{"compound": "a free-standing (110) film of 8 cation layers cut from polar orthorhombic (Pca21) ZrO2", "system": "polar axis c, with 2 × (O replaced by 2 F) on each face per 37 Å² cell", "method": "r²SCAN+rVV10", "remark": "not checked against measurements; the k-mesh can miss a band edge", "energy from the valence band maximum to the vacuum level (average of both surfaces) [eV]": 9.56, "χ (mean of both faces) [eV]": 4.99, "computed energy gap (counting any surface states) [eV]": 4.57}
{"compound": "t-HfO2 (112) slab in vacuum (P42/nmc, 8 cation layers)", "system": "indexed on a 3.6 × 3.6 × 5.2 Å cell, with 3 × (O replaced by NH) on each face per 36 Å² cell", "method": "one-shot HSE06 on r²SCAN+rVV10 orbitals and geometries", "remark": "this method missed its lab check; sensitive to the arrangement of H; the k-mesh can miss a band edge", "IE from the bulk valence band edge (two-face mean) [eV]": 6.22}